{"formula": "RhMoTaHf", "sg": "F-43m", "xc": "r2SCAN meta-GGA", "formation energy [eV per atom]": -0.49}
{"formula": "In3Ti12Sb", "sg": "Pmmm", "xc": "r2SCAN meta-GGA", "formation energy [eV per atom]": -0.24}
{"formula": "CuLa2AsS5", "sg": "Cmc21", "xc": "r2SCAN meta-GGA", "formation energy [eV per atom]": -1.43}
{"formula": "DyNaSeS", "sg": "R3m", "xc": "r2SCAN meta-GGA", "formation energy [eV per atom]": -2.07}
{"formula": "Ruddlesden-Popper Cr2Sr3O7", "xc": "r2SCAN+U", "formation energy [eV per atom]": -2.73}
{"formula": "NpSrRa2O6", "sg": "P21/c", "xc": "r2SCAN+U", "formation energy [eV per atom]": -3.19}
{"formula": "Y6SbTe2Se3", "sg": "C2/m", "xc": "r2SCAN+rVV10", "formation energy [eV per atom]": -1.78}
{"formula": "Cr3Ti3Si5", "sg": "C2/m", "xc": "r2SCAN meta-GGA", "formation energy [eV per atom]": -0.55}
{"formula": "Nd(HSeO3)(SeO3)·2H2O", "sg": "P212121", "xc": "r2SCAN+rVV10", "formation energy [eV per atom]": -1.48}
{"formula": "Ni3ZnGa3", "sg": "R-3m", "xc": "r2SCAN meta-GGA", "formation energy [eV per atom]": -0.31}
{"formula": "Ca3AuSb2", "sg": "Pnma", "xc": "r2SCAN+rVV10", "formation energy [eV per atom]": -1.03}
{"formula": "Cs2ZnGe2O6", "sg": "C2221", "xc": "r2SCAN meta-GGA", "formation energy [eV per atom]": -1.90}
{"formula": "Zn3AgLa4", "sg": "P4/mmm", "xc": "r2SCAN meta-GGA", "formation energy [eV per atom]": -0.32}
{"formula": "AuPtBa2", "sg": "P21/m", "xc": "r2SCAN meta-GGA", "formation energy [eV per atom]": -0.83}
{"formula": "Ga3RhZr3", "sg": "Cmcm", "xc": "r2SCAN meta-GGA", "formation energy [eV per atom]": -0.73}
{"formula": "C20H16N4O16Pr2", "sg": "P-1", "xc": "r2SCAN+rVV10", "formation energy [eV per atom]": -0.88}